DFT results

r2SCAN+rVV10 gives amorphous Hf75Si25 oxide (remark: a learned potential made the glass) a harmonic specific heat at 500 K of 0.374 kJ/(kg K) and a harmonic specific heat at 600 K of 0.390 kJ/(kg K).

r2SCAN+rVV10 predicts that amorphous Al0.76Ca0.13Si0.11Ox (remark: a learned potential made the glass) has a density ρ of 2.974 g cm⁻³, a Young's modulus E of 116.621 GPa, an average cation CN of 4.654, a mean bond distance of 1.893 Å and a formation energy per atom of -3.211 eV/atom.